Calculated properties

At the DFT (PBEsol) level, Th grain-boundary diffusion in the Σ = 11 (113)[1-10] symmetric tilt GB of FCC Ir (remark: the same calculation in r2SCAN missed its lab check) shows an energy of substitutional Th relative to the lowest-energy Th configuration there of 1.43 eV and an E(Th_Ir + V_Ir pair) − E(most stable Th state there) of 0.00 eV.